Computed values

HSE06 predicts that Mn-substituted polar orthorhombic Hf₀.₅Zr₀.₅O₂ with Mn on 9.38% of cation sites and 4.69% of the O sites vacant to compensate it (σ = 0, single SQS configuration, Zr₁₅Hf₁₄Mn₃O₆₁) (remark: not checked against measurements) has a calculated Eg (counting any defect levels) of 3.5 eV.
r2SCAN on r2SCAN+rVV10 geometries predicts that a missing N atom at the 180° domain boundary on (213̄0) in wurtzite-phase AlN (an IDB* broken by a kink at every 2.5 cells, which steps forward by shifting these kinks along, carrying one defect of charge +1 on every 82 Å² of wall) (remark: not checked against measurements; uncorrected for its images' field, which can attract the wall) has a barrier to the wall stepping through the defect in the more favorable direction of 0.647 eV, a barrier to the wall stepping through the defect in the less favourable direction of 0.648 eV, an overall energy barrier for the domain wall to pass the defect, easier direction of 1.252 eV and an overall DW propagation barrier across the defect site (harder direction) of 1.290 eV.
rev-vdW-DF2//r2SCAN+rVV10 gives the reaction O-H* + MoO2Cl2 → O-MoO2Cl* + HCl (first ligand exchange) on hydroxylated anatase-phase TiO₂ (001), terminal OH site density 4.7 per nm² (1.28 nm² slab cell) (remark: r2SCAN+rVV10 missed its lab check on barriers; a more strongly bound state lies off this path) an Ea from the adsorbed state of 0.54 eV and an overall energy barrier including desorption (largest rise from any state to a later one) of 0.68 eV.
B2GP-PLYP-D3(BJ)//ωB97X-D3(BJ) gives the gas-phase ion-pair formation e⁻ + AlF3(py) → AlF2(py)⁺ + F⁻ + e⁻ (py: pyridine) (remark: not checked against measurements) a reaction threshold energy from thermochemistry at 0 K of 9.29 eV.